[r²SCAN-D4//ωB97X-D3(BJ)] the gas-phase ion-pair formation e⁻ + Rh(SiH3)(CO)3 → Rh(CO)3⁻ + SiH3⁺ + e⁻ (remark: not checked against measurements): thermochemical reaction threshold ΔE(0 K) = 8.52 eV
[ωB97M-V//ωB97X-D3(BJ)] reactant complex of the gas-phase reaction Al(CH3CH(CH3)O)(CH3)2 + cyclo[OSiH2OSiH2] → Al(OSiH2OSiH2OCH(CH3)2)(CH3)2, singlet; second reactant: a molecular model of a siloxane ring of two Si; surface modeled: silica (remark: not checked against measurements): 298 K enthalpy referenced to the isolated reactants = -87.8 kJ/mol
[RPBE//rev-vdW-DF2] reaction Ni(Me-amd)* + O* → Ni(CH3NC(CH3)NCH2)* + OH* on Ni(111), Me-amd: N,N'-dimethylacetamidinate (remark: this method puts whole depositions too far uphill): ΔE_rxn (species adsorbed separately) = -0.06 eV
[r²SCAN] monoclinic HfO2 (space group P21/c), C on O's site next to Lu on Hf's site, charge +3, at a 3-fold site of O, C1 symmetry, local vibrational mode: the highest of 3 (remark: its lab check passed, but had no case like this; the structure may be metastable in r2SCAN): ω_harm = 1282 cm^-1, harmonic frequency with ¹³C substituted for ¹²C at the defect C atom = 1250 cm^-1, ω_harm (¹⁶O→¹⁸O, one O at 1.31 Å from defect C) = 1262 cm^-1
[r²SCAN] amorphous In-Ga-O with In:Ga = 3:1, O atom (bonded to 4 In; 3.00 Å from the defect) at an O vacancy holding one H (charge +1; as H on metal; the missing O was bonded to 3 In and 1 Ga; nearest metals In at 2.1 Å, In at 2.4 Å, In at 2.5 Å, Ga at 3.2 Å and Ga at 3.4 Å) (remark: not checked against measurements; a learned potential made the glass; includes a lasting rearrangement of the glass; without the cell's charged background, about 0.2 eV higher per unit of positive charge; with the core hole its sign may differ): ΔE_B(O 1s, initial state) with respect to the pristine-film O average = 0.17 eV, O 1s binding energy shift in the initial-state approximation, relative to the same atom without the defect = -0.02 eV
[r²SCAN+rVV10//rev-vdW-DF2] adlayer of atomic Si on Si/Ti-terminated C54-TiSi2(131) (axes a < b < c), 1.11 nm² cell (remark: not checked against measurements; lies above a mixture of thinner and denser layers in rev-vdW-DF2): E_form per adsorbate (mean, 3.6 nm⁻², reference states SiH4(g), H2(g)) = -0.54 eV, E_form per adsorbate (mean, 5.4 nm⁻², reference states SiH4(g), H2(g)) = -0.38 eV
[r²SCAN-D4/SMD//B3LYP-D4] the aqueous cleavage of the Si-Si bond of Si(SiH3)F2-SiH3 (a cluster model of silicon) by OH⁻ with N(CH3)4⁺, 3 further explicit waters, etchant at 1 mol/L, its parts already together, associative path (remark: this method missed its lab check): maximum Gibbs energy rise from the reactants or any minimum to a later transition state at 25 °C = 43.8 kJ/mol, log10 k (Eyring, per bond, k in s⁻¹, 25 °C, 1 M preassociated etchant) = 5.1
[transition-state theory on optB88-vdW//r²SCAN+rVV10] amorphous Si3N4 with surface densities of 4.3 NH2 and 4.3 NH per nm², methoxo(methyl)bis(methylcyclopentadienyl)hafnium adsorbed on a full inhibitor layer of butanal (bound by butanal → C4H8O*; 0.9 per nm²), 1.16 nm² cell, gas at 10 Pa (remark: not checked against measurements; one patch of a glass that a learned potential made; the slab has a lower form; with estimated vibrations): log10 θ_eq of the intact molecule at 250 °C, neglecting reactions = -2.3